DFT results

DFT (r2SCAN) run on BaGeO2(SO4) [P21/c] finished: calculated electronic band gap = 3.5 eV
DFT (r2SCAN) run on CrRuP [Pnma] finished: shear modulus of elasticity = 111 GPa, elastic modulus = 279 GPa
r²SCAN+U run on Ni2IrO5 [Pnna] finished: mass per unit volume = 8.07 g/cm^3, signed distance to the hull of all other phases (positive above) = 110 meV atom⁻¹, D(E_F) = 0.40 per eV per atom
hybrid DFT (HSE06) run on Lu2RuO5 [P21/c] finished: E_form = -2.7 eV per atom
r²SCAN+rVV10 run on NbTe2 [P63/mmc] finished: shear modulus of elasticity = 22 GPa, elastic modulus = 54 GPa
DFT (r2SCAN) run on MoPd5Te [P4/mmm] finished: mass per unit volume = 10.36 g/cm^3, signed distance to the hull of all other phases (positive above) = 137 meV atom⁻¹, cohesive energy = 4.12 eV per atom, D(E_F) = 0.84 per eV per atom
DFT (r2SCAN) run on Ba2SnF8 [C2/m] finished: net magnetic moment μ = 0.0 μB per atom
r²SCAN+DMFT at 600 K with a fixed double counting, paramagnetic run on La4Fe5Ru [C2/m], double counting: fixed, bands: r2scan, kelvin: 600 finished: band gap of the paramagnetic state from DMFT = 0.0 eV, largest long-lived local moment along one axis in paramagnetic DMFT = 1.34 μB, maximum DMFT instantaneous local moment √⟨m_z²⟩ = 2.21 μB
r²SCAN+rVV10 run on NiCoSnS4 [P4122], no spin finished: mass per unit volume = 5.10 g/cm^3, cohesive energy = 4.04 eV per atom, D(E_F) = 0.624 per eV per atom
hybrid DFT (HSE06) run on CaSiF6 [Fm-3m] finished: calculated smallest direct band-gap energy E_g,dir = 9.77 eV
PBEsol+DMFT at 600 K with J = 0.7 eV, paramagnetic run on MnV5N3 [Cm], j: 0.7, double counting: following, bands: pbesol, kelvin: 600 finished: band gap of the paramagnetic state from DMFT = 0.0 eV, DFT+DMFT mass enhancement factor = 1.88, DMFT electronic specific heat coefficient per formula unit = 40.9 mJ/(mol K²), largest long-lived local moment along one axis in paramagnetic DMFT = 1.46 μB, maximum DMFT instantaneous local moment √⟨m_z²⟩ = 2.42 μB
r²SCAN+U run on TiV5O8 [Cm] finished: volume = 11 A^3/atom
LAK run on chalcopyrite-type BeSiP2 finished: E_form = -0.5 eV per atom
DFT (r2SCAN) run on FeGa2Ge [P42nm] finished: net magnetic moment μ = 0.0 μB per atom
DFT (r2SCAN) run on Ti2Cr2GaC3 [P63/mmc], (10-12) facet finished: surface energy = 2.1 J/m²
hybrid DFT (HSE06) run on K2CuO2 [Immm] finished: maximum local moment m_max = 0.66 μB, magnetization = 0.00 T, min(E_non-FM) − E_FM = -3 meV per magnetic atom
DFT (r2SCAN) run on Cr4NiGa3 [P-4m2] finished: maximum local moment m_max = 2.95 μB, magnetization = 0.00 T, absolute DOS spin polarization at E_F = 0.00 %, min(E_non-FM) − E_FM = -420 meV per magnetic atom
DFT (r2SCAN) run on MnCo3Ni4Si4 [P63/mmc] finished: E_form = -0.4 eV per atom
DFT (r2SCAN) run on Ta6Ni7Sn7 [R3], (0001) facet, spin polarisation off finished: surface energy = 1.9 J/m²
r²SCAN+rVV10 run on Al2TiTe5 [P-1] finished: mass per unit volume = 4.79 g/cm^3, signed distance to the hull of all other phases (positive above) = 31 meV atom⁻¹, cohesive energy = 3.73 eV per atom, D(E_F) = 0.16 per eV per atom
DFT (r2SCAN) run on Sr2RuO5 [P4/nmm] finished: E_form = -2.1 eV per atom
r²SCANh run on SrCaFeNbO6 [C2/c] finished: calculated smallest direct band-gap energy E_g,dir = 2.46 eV, mass per unit volume = 5.13 g/cm^3, signed distance to the hull of all other phases (positive above) = 27 meV atom⁻¹
DFT (r2SCAN) run on Hf3Ta2Al2Si [Cmcm] finished: net magnetic moment μ = 0.0 μB per atom
DFT-PBEsol run on Zr6MnRu3Ga2O2 [R-3m] finished: compression modulus = 187 GPa